CH2NC adsorbed on Al/Ir-terminated IrAl(110)
functional: rev-vdW-DF2
remark: this method missed its lab check
formation energy (against CH4(g), NH3(g) and H2(g)): 3.05 eV

hafnium silicate in I4₁/amd, #141, silicon–oxygen divacancy (Vac_Si–Vac_O), charge -3, spin 1/2, about Cs symmetry, nucleus: Hf with 7 O at 2.12 to 2.27 Å, with the most spin
functional: r2SCAN on HSE06 geometries
net spin on the atom (in its Voronoi cell): 0.452 electrons

In-Ga-Zn oxide (amorphous, 4:2:3 metal atomic ratio), O atom (bonded to 2 In and 1 Zn; to 3 In and 1 Zn without the defect; 2.69 Å from the defect) at interstitial H (charge -1; as a hydroxyl; nearest metals Zn at 2.3 Å, Zn at 2.5 Å, Zn at 2.7 Å, In at 2.7 Å and In at 2.8 Å)
functional: DFT-r2SCAN
remark: such values missed their lab check; a learned potential made the glass; it may ionize in a larger cell; metals trap two of the electrons, and in HSE06 such forms are almost never as stable as charge +1
quadrupole coupling C_Q of ¹⁷O: 2.31 MHz
field-gradient asymmetry η: 0.47

tungsten–iridium neutral-atom pair in isolation, spin treatment: unrestricted, state: lowest found
functional: scalar-relativistic r2SCAN
net number of unpaired spins (1.6 Å apart): 3
net number of unpaired spins (1.8 Å apart): 3
net number of unpaired spins (2 Å apart): 3